First-principles data

According to r2SCAN+rVV10, Zn3Sb2 (C2/m, No. 12) (no spin) has a volumetric mass density of 5.98 g/cm^3, an E_coh per atom of 2.15 eV per atom and a DOS at the Fermi level of 0.015 per eV per atom. In the lab, Zn3Sb2 (orthorhombic) shows a density of 6.33 g/cm³.

According to r2SCAN+rVV10, MgNi4S5 (Amm2, No. 38) has a volumetric mass density of 4.62 g/cm^3, an E_compound − E_competing phases of 79 meV atom⁻¹, an E_coh per atom of 4.35 eV per atom and a DOS at the Fermi level of 0.33 per eV per atom.

According to r2SCAN+U, Ca4MgFe8O17 (C2, No. 5) has a volumetric mass density of 4.23 g/cm^3 and an E_compound − E_competing phases of 17 meV atom⁻¹.

According to r2SCAN+U, MnSc2O4 (Fd-3m, No. 227) has a volumetric mass density of 4.01 g/cm^3 and an E_compound − E_competing phases of 0 meV atom⁻¹.

At the r²SCAN level, monoclinic InVO4 (C2/m, No. 12) shows a volumetric mass density of 4.60 g/cm^3, an E_compound − E_competing phases of 24 meV atom⁻¹ and an E_coh per atom of 5.31 eV per atom. Experiment gives InVO4 (phase not stated) a density of 4.61 g/cm³ (crystalline phase).

According to r2SCAN+U, Mo3O8 (C2/m, No. 12) has a volumetric mass density of 4.00 g/cm^3 and an E_compound − E_competing phases of 30 meV atom⁻¹.

According to r2SCAN+rVV10, Ti2MoAs5 (Cm, No. 8) has a volumetric mass density of 6.72 g/cm^3, an E_compound − E_competing phases of 100 meV atom⁻¹, an E_coh per atom of 4.46 eV per atom and a DOS at the Fermi level of 0.11 per eV per atom.

At the r²SCAN level, NaFe2O5 (Cmcm, No. 63) shows a volumetric mass density of 4.29 g/cm^3, an E_compound − E_competing phases of 43 meV atom⁻¹ and an E_coh per atom of 4.50 eV per atom.

At the r²SCAN level, SrGeO2 (Cc) shows a volumetric mass density of 4.74 g/cm^3, an E_compound − E_competing phases of 243 meV atom⁻¹ and an E_coh per atom of 5.00 eV per atom.

At the r²SCAN level, Y4CoSi2 (P-3, No. 147) shows a volumetric mass density of 4.81 g/cm^3, an E_compound − E_competing phases of 51 meV atom⁻¹, an E_coh per atom of 4.94 eV per atom and a DOS at the Fermi level of 0.56 per eV per atom.

At the r²SCAN level, Ag2InAlO4 (C2/m) shows a volumetric mass density of 6.86 g/cm^3, an E_compound − E_competing phases of 35 meV atom⁻¹ and an E_coh per atom of 4.56 eV per atom.

According to r²SCAN, Pr3Lu3CrSbTe (P-6) has a volumetric mass density of 7.93 g/cm^3, an E_compound − E_competing phases of 30 meV atom⁻¹ and a DOS at the Fermi level of 0.34 per eV per atom.